Computed values

When SnS₃ in #11 is calculated with r2SCAN+rVV10, the magnetic moment is 0.00 Bohr magnetons per atom.
We ran r2SCANh on Zr₃WN₆ in #45 and found that its calculated lowest direct bandgap is 2.47 eV, its calculated band gap with SOC is 2.43 eV, its density is 7.12 g cm⁻³ and its E_compound − E_competing phases is 24 meV atom⁻¹.
When CuAl₃₅As₃₆ in #164 is calculated with DFT (r2SCAN), the formation energy from the elements is -0.29 eV/atom.
When a (001) slab of CaZnO₂ in #62 is calculated with DFT (r2SCAN), the γ_surf is 1.37 J m-2.
We ran PET-OMat on TiAu₄ in #87 (temperature: 1000) and found that its thermal expansion anisotropy (α_max − α_min along the cell axes) from 300 K to 1000 K in MD with a universal potential is 8.3 ×10⁻⁶ K⁻¹.
When HgCd₂O₃ in #166 is calculated with DFT (r2SCAN), the formation energy from the elements is -0.98 eV/atom.
We ran DFT (r2SCAN) on the (111) surface of TiMoIr6 in Fm-3m and found that its γ_surf is 2.74 J m-2.
When the (010) surface of CsAuSnS3 in C2/m is calculated with r2SCAN+rVV10, the γ_surf is 0.24 J m-2.
When Ti5Ni2Zn4 in Pbam is calculated with DFT (r2SCAN) (remark: the magnetic order is undecided), the site magnetic moment (max.) is 0.71 μB, the μ0M is 0.13 T, the unsigned degree of spin polarisation at EF is 8 % and the magnetic energy difference ΔE = E_other − EFM (lowest-energy other order) is 0.0 meV per magnetic atom.
We ran r2SCAN+rVV10 on GeTe₂ in #122 and found that its density is 5.36 g cm⁻³, its E_compound − E_competing phases is 25 meV atom⁻¹ and its atomization energy per atom is 3.04 eV/atom.
We ran DFT (r2SCAN) on a (101̄1) slab of Ca₂Fe₂Ni₁₅ in #166 (remark: on (10−11), O next to Ca and Ni, H to Ni) and found that its adsorption energy ΔE_ads of H₂O dissociated into neighboring fragments, calculated with r2SCAN is -1.99 eV.
We ran r2SCAN+U on a neutral oxygen-site vacancy (VO) in pyroxmangite (MnSiO₃) and found that its vacancy-induced change in total magnetic moment is 0.00 μB.
When Ge₆SiO₈ in #186 is calculated with hybrid DFT (HSE06), the calculated band gap is 3.68 eV.
When a (101̄0) slab of BaPt in #194 is calculated with DFT (r2SCAN) (remark: on (10−10), S next to Ba, H to Pt), the adsorption energy ΔE_ads of H₂S dissociated into neighboring fragments, calculated with r2SCAN is -2.18 eV.
We ran DFT (r2SCAN) on Fe₁₀Al₆B in #162 and found that its mean atomic volume is 12.2 Å³/atom.
When bismuth-site lutetium (LuBi) in BiS₂ in #12 is calculated with the study of a defect (r2SCAN+rVV10, against HSE06's band edges), the defect formation energy (DFE) with EF at the center of the band gap, under defect-favoring growth conditions is 0.40 eV.
When LiBaP in #194 is calculated with DFT (r2SCAN), the magnetic moment is 0.00 Bohr magnetons per atom.
We ran RPBE on a (001) slab of Sr₄LaSe₅ in #139 (slab: large) and found that its adsorption energy of atomic hydrogen at the GGA-RPBE level is 0.438 eV.
We ran DFT (r2SCAN) on Nb₃MnFe₈ in #160 and found that its elongation ratio of the Wulff shape is 1, its flatness of the Wulff polyhedron is 1.01, its largest {hkl} Wulff area fraction is 27 %, its ⟨γ⟩_Wulff is 2.61 J m-2, its formation energy E_f of 5 nm NPs is 0.215 eV/atom and its particle sphericity from the Wulff construction is 0.98.
When ZrTiC in #12 is calculated with DFT (r2SCAN), the bulk elastic modulus is 128 GPa.
When LiTaF₆ in #148 is calculated with DD-r2SCANH with spin-orbit coupling, the lowest direct band-to-band transition energy minus band gap in DD-r2SCANH is 0.06 eV.
We ran DFT (r2SCAN) on Sc35NbSb18P18 in P3m1 and found that its formation energy from the elements is -1.36 eV/atom.
When the hydrogen interstitial (Hᵢ) in Ti₈GeSi₇ in #2 is calculated with DFT (r2SCAN), the binding energy of a single interstitial H atom is -0.18 eV, the relaxation volume of one H interstitial is 0.9 Å3 and the change in total magnetic moment of the cell on adding one H atom is 0.00 μB.
We ran DFT (r2SCAN) on the (111) surface of Ba4Ag4Ge2Te9 in Pbam and found that its γ_surf is 0.42 J m-2.
When LiBaAs in #187 is calculated with hybrid DFT (HSE06), the calculated lowest direct bandgap is 1.22 eV and the calculated band gap with SOC is 1.20 eV.
When Sc₂Se₂S in #70 is calculated with G0W0 with spin-orbit coupling, the calculated band gap is 1.92 eV.
When TbAuAl₂ in #63 is calculated with DFT (r2SCAN), the density is 8.80 g cm⁻³, the E_compound − E_competing phases is 14 meV atom⁻¹ and the Fermi-level density of states is 0.25 per eV per atom.
When Sr3Al2O6 in R-3 is calculated with DFT (r2SCAN), the bulk elastic modulus is 104 GPa.
We ran r2SCAN+rVV10 on Mg₃ZnSe₄ in #215 and found that its shallow-donor binding energy in the hydrogenic effective-mass approximation is 55.4 meV, its donor Bohr radius is 17.9 Å and its static dielectric constant for point-charge screening is 7.3.
We ran DFT (r2SCAN) on SmNiSi3 in Cmmm and found that its formation energy from the elements is -0.70 eV/atom.
When a (201) slab of Rb₂ZnGeTe₄ in #121 is calculated with DFT (r2SCAN), the γ_surf is 0.26 J m-2.
We ran DD-RSH-CAM with spin-orbit coupling on CdZn₂S₃ in #9 and found that its calculated DD-RSH-CAM direct–fundamental gap difference Eg,dir − Eg is 0.00 eV.